First-principles data

Q: What does HSE06 hybrid DFT give for the Ge-vacancy pair (Ge_Ga–Va_N) in wurtzite gallium(III) nitride (charge +1, spin 1/2, about C3v symmetry, nucleus: Ga with 3 N at 1.94 Å, 3.19 Å from the atom with the most spin, mean of 3 alike) (remark: the isotropic part lacks core polarization)?
A: The Fermi contact term for ⁶⁹Ga is 276 MHz and the Ga-69 dipolar hyperfine constant A_dip (A∥ = A_iso + 2A_dip) is 16.5 MHz.